DFT results

According to PET-OMat-S (machine-learned potential), ZnVSc2N [#123] has an elastic constant C44 of 75.40 GPa, a Poisson's ratio (Hill average) of 0.236, a longitudinal speed of sound in a polycrystal of 6.884 km/s, a transverse speed of sound in a polycrystal of 4.044 km/s and an elastic Debye temperature of 535.2 K.
At the DFT-HSE06 level, KIBr2 [#166] shows an elastic constant C44 of 5.02 GPa.